crystal & space group & theory & remark & mean electron mass [electron masses] \\
\hline
MgY2Te4 & C2/m & rSCAN & doubtful & 0.48 \\
Ga2BN2P & Imm2 & PBEsol & - & 0.35 \\
HgAsP & R3m & mTASK & - & 0.22 \\
ordered PbSe₀.₂₅Te₀.₅S₀.₂₅ & Cmmm & r2SCAN & doubtful & 0.17 \\
ordered Cd₀.₆Zn₀.₄S₀.₄Te₀.₆ & Imm2 & r2SCAN+rVV10 & - & 0.11 \\
CaIn2PbBr6 & R3 & HSE06 & doubtful & 1.09 \\
SrCdSbBr & C2/m & PBEsol & - & 0.09 \\
CdPb₃Ta₄O₁₄ & R-3m & PBEsol & - & 0.97 \\